r2SCAN meta-GGA predicts that a Bi13O20(02-21) slab (space group R3, rhombohedral) (remark: may be polar) has a surface formation energy of 0.49 J m-2.

r2SCAN meta-GGA predicts that Zr5OsTe3 (space group Pnma) has a ΔH_f of -0.72 eV per atom.

BEEF-vdW predicts that PtSnTe (space group Pbca, orthorhombic) has a computed bandgap of 0.00 eV.

r2SCAN+rVV10 predicts that rock salt lanthanum monosulfide has a net spin moment of 0.00 μ_B/atom.

r2SCAN meta-GGA gives Pt4AgAu (space group P3m1, trigonal) an atomic volume of 15.9 Å^3/atom.

G0W0 with spin-orbit coupling predicts that alpha-PbO2-type germanium dioxide has a computed bandgap of 4.72 eV. When GeO2 (amorphous) is measured, the optical gap is 5.63 eV.

rev-vdW-DF2 gives titanium tribromide (TiBr3) (space group Fddd, orthorhombic) a ΔH_f of -1.24 eV per atom. In experiments on TiBr3 (phase not stated), the formation enthalpy is -548.5 kJ/mol (298 K).

HSE06 hybrid DFT gives LiPbF3 (space group Pnma, orthorhombic) a ΔH_f of -2.63 eV per atom.

r2SCAN meta-GGA predicts that Cd16Zn16OTe31 (space group Cmm2, orthorhombic) has a B_0 of 45 GPa.

r2SCAN0 gives Cs8Na4La4H8OF14 (space group Pmm2, orthorhombic) an atomic volume of 20.8 Å^3/atom.

r2SCAN meta-GGA gives a SrCa3Zr16C12N8(0001) slab (space group R-3m, rhombohedral) an adsorption energy of intact NH3 (r²SCAN) of -0.93 eV.

r2SCAN meta-GGA predicts that Li4MgPd4Al (space group Cmmm, orthorhombic) has a net spin moment of 0.00 μ_B/atom.

GGA-PBEsol predicts that yttrium borate (YBO3) (space group R-3c, rhombohedral) has a net spin moment of 0.00 μ_B/atom.

r2SCAN meta-GGA gives a CuSbTe(0001) slab (space group P-3m1, trigonal) an electron work function of 5.47 eV.

r2SCAN meta-GGA gives CaPd3Ti4O12 (space group Im-3, cubic) a B_0 of 232 GPa.

the study of adsorption in HSE06 (starting from r2SCAN's structures) gives a Ba3V2S8(100) slab (space group C2/c, monoclinic) (slab: large) an E_ads(H) from HSE06 of 0.25 eV.